With r2SCAN, we obtain for tetragonal AgSn2 (No. 140) a D(EF) of 0.39 per eV per atom.
Calculations on orthorhombic YbMnGe (No. 62) with r2SCAN yield a L* (CIELAB colour) of 74, a colour parameter a* of 5, a b* (CIELAB color) of -1 and a C* of 5.
With r2SCAN, we obtain for triclinic NaLiCO3 (No. 1) a minimum C–O interatomic distance of 1.28 angstrom, a minimum Li–O interatomic distance of 1.86 angstrom and a minimum Na–O interatomic distance of 2.30 angstrom.
Calculations on CaY2In9 (P4/mmm) with r2SCAN yield an avg. Bader charge (Ca) of 1.28 e, an avg. Bader charge (Y) of 1.46 e and an avg. Bader charge (In) of -0.47 e.
Calculations on monoclinic Mn5Si (No. 12) with r2SCAN yield a stiffness coefficient c11 of 205 GPa, a stiffness coefficient c12 of 83.0 GPa, a stiffness coefficient c13 of 38.6 GPa, a stiffness coefficient c22 of 181 GPa, a stiffness coefficient c23 of 93.8 GPa and a stiffness coefficient c33 of 214 GPa.
Calculations on NaTbF4 (I41/amd) with r2SCAN yield a Vzz(Na) of 0.103 ×10²¹ V/m², a (Vxx − Vyy)/Vzz at the Na site of 0.00, a Na NQCC (absolute value) of 0.258 MHz, a position of the highest-frequency peak in the sodium NQR spectrum of 0.129 MHz, a Vzz(F) of 2.20 ×10²¹ V/m² and a (Vxx − Vyy)/Vzz at the F site of 0.55.
Calculations on tetragonal Ba2Pd4GaAs3 (No. 115) with r2SCAN yield a Vzz(Ba) of 0.73 ×10²¹ V/m², a (Vxx − Vyy)/Vzz at the Ba site of 0.64, a Ba NQCC (absolute value) of 4.19 MHz, a position of the highest-frequency peak in the barium NQR spectrum of 2.23 MHz, a Vzz(Ga) of -2.69 ×10²¹ V/m² and a (Vxx − Vyy)/Vzz at the Ga site of 0.00.
With r²SCAN+U, we obtain for K2Cu(CO3)2 (Fdd2) a saturation magnetisation μ_0M_s of 0.076 T.
With r2SCAN, we obtain for tetragonal ZrNiAl5 (No. 123) a formation energy per atom of -0.5 eV per atom.
Calculations on Na2FeIO6 (P21/c) with r2SCAN yield an average electron effective mass of 1.00 m_e.
Calculations on orthorhombic Cs3ScBi2 (No. 72) with r²SCAN+rVV10 yield a volume per atom of 49 Å^3/atom.
Calculations on orthorhombic Rb2CuMnS4 (No. 70) with r²SCAN+rVV10 yield a minimum Mn–S interatomic distance of 2.14 angstrom, a minimum Cu–S interatomic distance of 2.27 angstrom and a minimum Rb–S interatomic distance of 3.35 angstrom.
With r2SCAN, we obtain for monoclinic Ba2CeThN4 (No. 10) a barium 5p occupation number per atom of 5.9, a normalized first moment of the occupied Ba 5p projected density of states about the VBM of -12.84 eV, a cerium 5d occupation number per atom of 1.8, a normalized first moment of the occupied Ce 5d projected density of states about the VBM of -1.91 eV, a cerium 4f occupation number per atom of 0.9 and a normalized first moment of the occupied Ce 4f projected density of states about the VBM of -0.96 eV.
Calculations on orthorhombic TlMnScTe3 (No. 63) with r²SCAN+rVV10 yield an effective mass of electrons along the crystallographic c axis of 1.3 m_e, a me* along a of 2.6 m_e and an electron effective mass me* along the b direction of 2.8 m_e.
Calculations on monoclinic PtGeAs (No. 14) with r2SCAN yield an average Bader volume of Pt of 20.0 Å3, an average Bader volume of Ge of 15.7 Å3 and an average Bader volume of As of 19.0 Å3.
Calculations on monoclinic Rb2SrCl6 (No. 12) with r²SCAN+rVV10 yield a formation energy per atom of -2.0 eV per atom.
Calculations on triclinic NaW6CCl18 (No. 1) with r²SCAN+U+rVV10 yield an E_hull of 172 meV per atom and a mass density of 4.71 g/cm3.
With r2SCAN, we obtain for orthorhombic HfZnGaAl (No. 47) a minimum Hf–Ga interatomic distance of 2.83 angstrom and a minimum Zn–Al interatomic distance of 2.83 angstrom.
With r2SCAN, we obtain for BaPt2B (Ima2) a formation energy per atom of -0.7 eV per atom.
Calculations on NbV2Fe3 (P4/mmm) with r2SCAN yield a 400–700 nm absorption cross section per volume of a sphere in water in the small-particle limit of 11 μm²/μm³ and a 700–1350 nm absorption cross section per volume of a sphere in water in the small-particle limit of 4.7 μm²/μm³.
Calculations on trigonal KAgFe2Cl8 (No. 164) with r²SCAN+U+rVV10 yield a calculated direct band gap of 2.10 eV.
Calculations on orthorhombic LaBi3O4I4 (No. 38) with r²SCAN+rVV10 yield an in-plane me* of 0.22 m_e, an electron density-of-states effective mass of 0.32 m_e, a conduction band effective density of states Nc at room temperature of 4.6e+18 per cm³, a splitting between the lowest and second-lowest conduction bands of 1.50 eV, a hole effective mass of 0.89 m_e and a hole effective mass parallel to the layers of 0.59 m_e.
With r2SCAN, we obtain for monoclinic Mg3Rh2Zn4 (No. 12) a formation energy per atom of -0.4 eV per atom.
With r2SCAN, we obtain for orthorhombic Hf4Ni3Pd (No. 25) a reflectivity (450 nm) of 50 %, a reflectivity (550 nm) of 51 %, a reflectivity (633 nm) of 53 % and a reflectivity (650 nm) of 53 %.